First-principles data

* cubic copper(I) iodide (CuI) (space group F$\bar{4}$3m, #216), [100] tensile deformation with full transverse and shear relaxation: r2SCAN elastic strain energy per atom under a tensile strain of 1% 0.2 meV atom⁻¹, elastic strain energy per atom under a tensile strain of 2.5% 1.3 meV atom⁻¹, elastic strain energy per atom under a tensile strain of 5% 5.6 meV atom⁻¹, elastic strain energy per atom under a tensile strain of 7.5% 12.8 meV atom⁻¹, elastic strain energy per atom under a tensile strain of 10% 23.2 meV atom⁻¹, elastic strain energy per atom under a tensile strain of 12.5% 36.7 meV atom⁻¹